Simulation summary

Ca2N [#164]
functional: r2SCAN+rVV10
average Bader charge of Ca: 1.04 e
average Bader charge of N: -2.07 e

CsPbCuS2 [#13]
functional: r2SCAN+rVV10
average Bader charge of Cs: 0.81 e
average Bader charge of Pb: 0.90 e
average Bader charge of Cu: 0.33 e
average Bader charge of S: -1.02 e

La2Zn2N3 [#12]
functional: r²SCAN
average Bader charge of La: 1.83 e
average Bader charge of Zn: 0.61 e
average Bader charge of N: -1.63 e

C22H32N6O6 [P-1]
functional: r2SCAN+rVV10
average Bader charge of C: 0.39 e
average Bader charge of H: 0.15 e
average Bader charge of O: -1.25 e
average Bader charge of N: -1.01 e

Ba2CaCuMn2F14 [C2/c]
functional: r2SCAN+U
average Bader charge of Ba: 1.77 e
average Bader charge of Ca: 1.71 e
average Bader charge of Cu: 1.43 e
average Bader charge of Mn: 2.03 e
average Bader charge of F: -0.77 e

FeC4PH12Br4 [#216]
functional: r2SCAN+rVV10
average Bader charge of Fe: 1.34 e
average Bader charge of C: -0.78 e
average Bader charge of P: 2.88 e
average Bader charge of H: 0.09 e
average Bader charge of Br: -0.54 e

Sc4Au3Al [#166]
functional: r²SCAN
average Bader charge of Sc: 1.58 e
average Bader charge of Au: -1.95 e
average Bader charge of Al: -0.49 e

Ni2RhTe3 [P21/m]
functional: r2SCAN+rVV10
average Bader charge of Ni: 0.07 e
average Bader charge of Rh: -0.19 e
average Bader charge of Te: 0.02 e

FrCdAuS2 [Cmme]
functional: r2SCAN+rVV10
average Bader charge of Fr: 0.83 e
average Bader charge of Cd: 0.88 e
average Bader charge of Au: 0.01 e
average Bader charge of S: -0.86 e

Li2BiPuS4 [#10]
functional: r²SCAN
average Bader charge of Li: 0.91 e
average Bader charge of Bi: 1.37 e
average Bader charge of Pu: 1.81 e
average Bader charge of S: -1.25 e

Fr2VOF4·H2O [#15]
functional: r2SCAN+U
average Bader charge of Fr: 0.94 e
average Bader charge of V: 2.24 e
average Bader charge of O: -1.12 e
average Bader charge of H: 0.64 e
average Bader charge of F: -0.79 e

Ba6AuP3 [P21/m]
functional: r2SCAN+rVV10
average Bader charge of Ba: 1.22 e
average Bader charge of Au: -1.56 e
average Bader charge of P: -1.92 e

orthorhombic LuMnO3
functional: r2SCAN+U
average Bader charge of Lu: 2.21 e
average Bader charge of Mn: 1.80 e
average Bader charge of O: -1.34 e

4H-SrMnO3
functional: r2SCAN+U
average Bader charge of Sr: 1.65 e
average Bader charge of Mn: 1.97 e
average Bader charge of O: -1.21 e

RbNa2ScCl6 [#5]
functional: r2SCAN+rVV10
average Bader charge of Rb: 0.89 e
average Bader charge of Na: 0.88 e
average Bader charge of Sc: 2.03 e
average Bader charge of Cl: -0.78 e

C21H15BiO6 [R3]
functional: r2SCAN+rVV10
average Bader charge of H: 0.07 e
average Bader charge of C: 0.21 e
average Bader charge of Bi: 2.03 e
average Bader charge of O: -1.24 e